First-principles data

compound	symmetry	theory	number of electrons in occupied 5p states per Ba atom	band center ε_5p − E_VBM of occupied Ba states [eV]	number of electrons in occupied 4d states per Rh atom	band center ε_4d − E_VBM of occupied Rh states [eV]	number of electrons in occupied 1s states per H atom	band center ε_1s − E_VBM of occupied H states [eV]
trigonal Ba3Rh2H12	#164	DFT (r2SCAN)	6.0	-11.31	8.4	-1.03	1.3	-1.82